Mg2AsCl (P3m1), -2.4% biaxial strain in the (0001) plane by DFT (PBEsol) -> wavenumber of the lowest-lying optical phonon at the Brillouin zone centre (negative if imaginary) 76.04 1/cm
Ti8Si5Ge3 (P2/m) by DFT (PBEsol) -> unit-cell edge length a 4.326 Å, unit cell dimension b 3.616 Å, lattice parameter c 15.10 Å, D_calc 5.227 g/cm³, mean nearest-neighbour distance 2.602 Å, ∠(a, c) of the conventional cell 94.34 deg
W3Ta (P2/m) by PET-OMAD-S (machine-learned potential) (remark: without LO-TO splitting) -> ω_max(Γ) 206 1/cm
RuPt (R-3m), +1% biaxial strain in the (0001) plane by PET-MAD-S 1.6 (machine-learned potential) -> V/N 14.5 Å³ per atom